Simulation summary

K$_2$AgCoH$_6$(11-20) [P-3m1], 11.2 Å thick layer | BLYP | electron affinity 1.93 eV
Zr$_2$Si (dizirconium silicide) [I4/mcm], Nb atom occupying a Si lattice site (NbSi), 1/8 substitution | hybrid DFT (HSE06) | substitution energy 4.00 eV
HfZrCSb [P-3m1] | DFT (PBEsol) (remark: without LO-TO splitting) | highest zone-center phonon frequency 571 cm-1
TaMo$_3$Se$_4$S$_2$Te$_2$ [Cm] | r²SCAN+D3(BJ) | mean distance from Se to its 3 nearest neighbours 2.546 Å | mean distance from S to its 3 nearest neighbours 2.418 Å
delafossite ScAgO$_2$(11-20), 9.6 Å thick layer | DFT-LDA (remark: doubtful: it includes the strain energy of another functional's geometry) | surface energy 1.21 J/m2
SrCa$_2$Mg$_2$Ga$_2$ [R-3m] | PET-OMat-S (machine-learned potential) | volume 28.6 Å³/atom
YPd$_6$Cu$_6$ [C2/m], Au atom occupying a Pd lattice site (AuPd) (site 3 of 3), 1/12 substitution | r²SCAN+SOC | density of states within about 0.4 eV of the Fermi level 0.321 states/eV per atom
L12 trinickel silicide(311), 5.2 Å thick layer | DFT (PBEsol) | density of states within about 0.2 eV of the Fermi level 0.883 states/eV per atom
Ta$_2$NbRu(110) [Fm-3m], 13.5 Å thick layer | DFT-LDA (remark: doubtful: it includes the strain energy of another functional's geometry) | surface energy 2.89 J/m2
ordered ZrS$_{1.5}$Se$_{0.5}$ [Pmn2$_1$], atomically thin sheet, 2L | DFT-LDA | calculated smallest direct gap 0.728 eV
Pd$_2$PtSn$_2$(100) [Cmc2$_1$], 4.3 Å thick layer | DFT (PBEsol) | surface energy 1.21 J/m2
ordered NaMo$_{0.5}$W$_{0.5}$In$_2$F$_6$ [I4/mmm] | DFT (PBEsol) (remark: doubtful: two programs disagree under PBEsol) | density of states within about 0.4 eV of the Fermi level 0.516 states/eV per atom | spin polarisation near the Fermi level 4.07 % | largest spin moment on one atom 0.602 μB
CdO (cadmium(II) oxide) [Pm-3n], (111) surface, 5.4 Å thick layer | hybrid DFT (HSE06) | ionization energy 6.47 eV
InAl$_5$P$_4$Sb$_2$ [P3m1], neutral antisite Al on the Sb sublattice (AlSb) (next to 1 Al and 3 In), 48-atom supercell | HISS | density of states within about 0.4 eV of the Fermi level 0.038 states/eV per atom
MnAg4Pt4 [Cm] | PET-OMat-S (machine-learned potential) | volume 16.3 Å³/atom
VNi3Se4 [P-43m], Cr substituting for Ni, 1 in 12 | optB88-vdW (remark: doubtful: it includes the strain energy of another functional's geometry) | substitution energy 0.09 eV
Au3Cu13 [Amm2], neutral B interstitial, 32-atom cell | DFT (r2SCAN) | density of states within about 0.4 eV of the Fermi level 0.283 states/eV per atom
CaYIr$_4$ [F-43m], Lu atom occupying an Y lattice site (LuY), 1/4 substitution | r²SCAN+SOC | substitution energy 0.04 eV
Mg3HfNi4 [P4/mmm], (110) surface, 6.5 Å film | MACE-MPA-0 (machine-learned potential) | surface energy 1.25 J/m2
Zn$_2$In$_3$ [P4/mbm] | DFT (PBEsol) (remark: without LO-TO splitting) | highest zone-center phonon frequency 179 cm-1
MgPdGa(100) [Pnma], 8.7 Å thick layer | hybrid DFT (HSE06) | calculated band gap 0.00 eV
Y2ZnIn [Fm-3m], (110) surface, 10.3 Å film | DFT (PBEsol) (remark: doubtful) | density of states within about 0.2 eV of the Fermi level 0.954 states/eV per atom
MoRb2KSe4 [I-42m] | DFT (PBEsol) | largest spin moment on one atom 0.614 μB
BaLaAu$_4$ [I-4m2], Zn atom occupying an Au lattice site (ZnAu) (site 1 of 2), 1/20 substitution | hybrid DFT (HSE06) | substitution energy 0.22 eV